Computed values

Zr3O, (11-20) film, about 11 Å thick / DFT (PBEsol) / vacuum work function 3.38 eV
IrNi$_4$ (space group I4/m, #87) / PBEsol+DMFT / long-time d-shell moment in the paramagnet (maximum over sites) 0.174 μ_B / maximum equal-time d-shell moment 1.052 μ_B / quasiparticle mass enhancement 1.555
CuFeI$_4$ (space group C2, #5), neutral V$_\text{I}$ defect (site 2 of 2), 36-atom cell / BEEF-vdW (remark: doubtful: the moment doesn't fit the electron count, so bands are partly filled on this k-mesh) / cell spin magnetic moment 0.727 μ_B / max. atomic spin moment m$_s$ 3.400 μ_B
Sc$_6$Sn$_2$O (111) surface (space group Fm-3m, #225), 20.5 Å film / DFT (PBEsol) / vacuum work function 3.85 eV
Nb$_2$Au$_3$ (110) surface (space group I4/mmm, #139), 6.1 Å film / HSEsol / density of states within about 0.2 eV of the Fermi energy 0.581 states/eV per atom
rubidium aluminate (space group I-42d, #122) / SevenNet-l3i5 (machine-learned potential) / bulk modulus B$_0$ 70 GPa
TaNb$_6$ (space group I4/mmm, #139) / r2SCAN meta-GGA / atomic volume 18.0 A^3/atom
ScCoPt$_2$ (space group P4/mmm, #123) / DFT (PBEsol) / computed E$_{gap}$ 0.00 eV
TiCo2Al, (100) film, about 9 Å thick (on the ordered crystal's own axes) / DFT (PBEsol) (remark: doubtful: the cells may be in different spin or electronic states, so their differences needn't come from the stated change) / density of states within about 0.2 eV of the Fermi energy 0.986 states/eV per atom
Zr6Mn7 (space group R-3m), (10-11) surface, 4.2 Å film / DFT (PBEsol) / surface energy 2.43 J/m2
GaAlSe$_3$ (11-20) surface (space group R3c, #161), 9.7 Å film / DFT (PBEsol) (remark: doubtful: the cells may differ in a second way, such as a distortion that only some of them made, so their differences needn't come from the stated change) / ionization energy 5.81 eV
Al8C3N4 (space group R-3m), Cu substituting for Al (next to 1 C and 3 N), 1 in 24 / optPBE-vdW (remark: doubtful: it includes the strain energy of another functional's geometry) / substitutional energy 4.73 eV
CsLu2Br7 (space group Cmmm) / mBEEF / electron effective mass m* 0.93 m_e
IrAg$_2$CuAl$_4$ (space group P3m1, #156), neutral Ir$_\text{Al}$ defect (next to 3 Ir), 32-atom cell / r2SCAN meta-GGA / density of states within about 0.4 eV of the Fermi energy 0.280 states/eV per atom
Ru3CuAl4 (space group P4/mmm) / PET-MAD-S 1.6 (machine-learned potential) / shear modulus (VRH average) 113.7 GPa / Young's modulus (Voigt–Reuss–Hill average) 284.3 GPa / c$_{11}$ 352.5 GPa / c$_{12}$ 95.14 GPa / c$_{13}$ 124.6 GPa / c$_{33}$ 317.3 GPa
MgCu$_2$Se$_2$ (10-11) surface (space group R-3m, #166), 10.0 Å film / r2SCAN meta-GGA / surface energy 0.48 J/m2
Cs$_2$SiF$_2$Br$_2$Cl$_2$ (space group Fmmm, #69) / HSE06 hybrid DFT / atomic volume 31.5 A^3/atom
Al2 C1 Mn2 Y1 (space group P4/mmm), neutral Mn antisite on the Al site (Mn_{Al}), 24-atom simulation cell, with respect to the elemental phases / SCAN+rVV10 (remark: doubtful: it includes the strain energy of another functional's geometry) / energy of formation 1.28 eV
BaSrZnP2 (space group Cmc21), (010) surface, 8.3 Å film / HSE06 hybrid DFT / surface energy 0.67 J/m2
ZrTiPt2Pd4 (space group P4/mmm) / PBEsol+DMFT / long-time d-shell moment in the paramagnet (maximum over sites) 0.226 μ_B / maximum equal-time d-shell moment 1.589 μ_B / quasiparticle mass enhancement 1.198
ZrV2SnSe8 (space group C2) / rVV10 / net magnetic moment μ 0.16 μ_B/atom
BaLa$_2$O$_4$ (space group Fd-3m, #227) / r2SCAN+rVV10 / computed widest band gap in the vicinity of the Fermi level 3.869 eV / computed ε(lowest unoccupied) − ε(highest occupied) 3.869 eV
SrNbO$_3$ (001) surface (space group Pnma, #62), 11.3 Å film / r2SCAN+D3(BJ)-ATM / vacuum work function 2.80 eV
magnesium orthogermanate (110) surface (space group Pbam, #55), 8.9 Å film / DFT-LDA (remark: doubtful: it includes the strain energy of another functional's geometry) / surface energy 1.89 J/m2